| Crystal | Symmetry | System | Method | Remark | Result | experiment |
|---|---|---|---|---|---|---|
| Ag1 Au1 Te1 | I4_122 | - | DFT-HSE06 | - | calculated direct band gap 1.09 eV | - |
| BiSb2S5 | C2 | - | r2SCAN+rVV10 | - | mass per unit volume 5.06 g/cc; E_hull (compound itself excluded from the hull) 15 meV per atom; cohesive energy of the solid 3.27 eV/atom | - |
| MnFe | R-3m | (10-14) surface | DFT-r2SCAN | - | surface energy 1.90 J m-2 | - |
| F6 Fe1 Mn1 | C2/c | - | r2SCAN+U | - | E_f -2.69 eV/atom | - |
| Ge3 Sb23 Se43 Ta1 | P3 | no spin | r2SCAN+rVV10 | - | mass per unit volume 3.85 g/cc; cohesive energy of the solid 3.10 eV/atom | - |
| K1 S2 Sb1 | C2/c | - | r2SCAN+rVV10 | - | ΔE_rxn for S(s) loss 0.74 eV per S atom; weight loss as sulfur in the first decomposition step 14.3 % | - |
| 4H-aluminum nitride | - | - | r2SCAN, quasi-harmonic to first order | - | average linear CTE at 300 K (r2SCAN) 3.1 ppm/°C; linear thermal expansivity α averaged from 300 K to 1000 K using the r2SCAN meta-GGA 5.0 ppm/°C; mode-averaged Grüneisen parameter at 300 K calculated with the r²SCAN functional 0.81; α_V B_T (300 K, r²SCAN) 1.91 MPa/K | AlN (wurtzite, P63mc): linear thermal expansion coefficient 4.8 10⁻⁶/K (ceramic, 298 to 873 K) |
| Ni2 Pd4 Y1 | Cmmm | - | DFT-PBEsol | the magnetic order is undecided | net spin moment 0.23 Bohr magnetons per atom | - |
| Mg2 Ni1 Sn1 | F-43m | - | HSE06 with spin-orbit coupling | - | E_g (HSE06+SOC) 0.00 eV; E_inv (HSE06, negative for inverted bands) -0.24 eV | - |
| O6 Sc2 Sn1 Ti1 | P-3 | - | PET-MAD, harmonic, on a structure that the potential relaxed and DFT didn't | - | frequency of the softest zone-centre optic mode with a machine-learning interatomic potential (negative when imaginary) 67 1/cm; ML-potential frequency of the top Gamma-point phonon excluding the LO shift 720 1/cm; minimum phonon frequency over cell-doubling q-points with a machine-learned interatomic potential (negative values denote imaginary frequencies) 5 1/cm; largest imaginary phonon frequency from a machine-learning potential (given as negative, 0 if none) 0 1/cm; maximum phonon frequency (machine-learning potential) 722 1/cm; ⟨ω_ph⟩ (ML potential) 351 1/cm | - |
| Ac1 Fr1 Po2 | Fm-3m | - | DFT-HSE06 | - | calculated direct band gap 1.24 eV; calculated band-gap energy (incl. SOC) 0.62 eV | - |
| Ru1 Sb3 Sr3 | P6_3/mcm | - | DFT-r2SCAN | - | E_f -0.66 eV/atom | - |